DFT results

r2SCAN+rVV10 run on Na4InBr5 (#139) finished: E_form = -1.54 eV atom⁻¹
r2SCAN meta-GGA run on thallium monoselenide (TlSe) (#225) finished: E_form = -0.33 eV atom⁻¹; vs lab value: TlSe (I4/mcm): formation enthalpy -61.3 kJ/mol (298 K)
r2SCAN meta-GGA run on BaIrIn2 (#63) finished: E_form = -0.50 eV atom⁻¹
r2SCAN meta-GGA run on Na2TiMo3O12 (#146) finished: E_form = -2.30 eV atom⁻¹
DFT (PBE) run on TiMoReAl (F-43m) finished: E_form = -0.08 eV atom⁻¹
r2SCAN+D4 run on Ga2ICl7 (#5) finished: E_form = -1.10 eV atom⁻¹
r2SCAN meta-GGA run on RbK(N3)2 (#125) finished: E_form = -0.19 eV atom⁻¹
r2SCAN+D4 run on beta-copper iodide (#164) finished: E_form = -0.17 eV atom⁻¹; vs lab value: CuI (marshite, F-43m): formation enthalpy -0.351 eV/atom (298 K)
PBE0 run on K2NbO3(OH) (#7) finished: E_form = -2.15 eV atom⁻¹
r2SCAN+rVV10 run on Cs3CdBr5 (#140) finished: E_form = -1.74 eV atom⁻¹
r2SCAN meta-GGA run on Ta2MoH2 (#119) finished: E_form = -0.12 eV atom⁻¹
HSE06+D3 run on tungsten dioxide (WO2) (#194) finished: E_form = -1.83 eV atom⁻¹; vs lab value: WO2 (P21/c): formation enthalpy -589.5 kJ/mol, or -2.037 eV/atom (298.15 K)
r2SCAN+D4 run on Lu2Se2ClF (#63) finished: E_form = -2.71 eV atom⁻¹
r2SCAN meta-GGA run on Zr3Co2Pd (P4/mmm) finished: E_form = -0.41 eV atom⁻¹
DFT (PBEsol) run on MgPdAg2 (#123) finished: E_form = -0.35 eV atom⁻¹
r2SCAN+rVV10 run on Ge3As2Te6 (#166) finished: E_form = -0.01 eV atom⁻¹
r2SCAN+U run on CsK2CoO4 (#121) finished: E_form = -1.31 eV atom⁻¹
r2SCAN meta-GGA run on KBiF4 (#59) finished: E_form = -2.77 eV atom⁻¹
r2SCAN+rVV10 run on bismuth iodide (BiI3) (#63) finished: E_form = -0.44 eV atom⁻¹; vs lab value: BiI3 (R-3): formation enthalpy -150 kJ/mol, or -0.389 eV/atom (298 K)
r2SCAN+rVV10 run on cesium tetrachloropalladate(II) (Cs2PdCl4) (#123) finished: E_form = -1.69 eV atom⁻¹
rev-vdW-DF2 run on beta-platinum(IV) oxide (#58) finished: E_form = -0.61 eV atom⁻¹; vs lab value: PtO2 (phase not stated): formation enthalpy -134 kJ/mol, or -0.464 eV/atom (298 K)
r2SCAN+rVV10 run on lead tetrafluorostannate (PbSnF4) (#39) finished: E_form = -2.53 eV atom⁻¹
r2SCAN meta-GGA run on LiCoAl5 (P4/mmm) finished: E_form = -0.25 eV atom⁻¹
r2SCAN meta-GGA run on ZnGeP2S6 (#146) finished: E_form = -0.38 eV atom⁻¹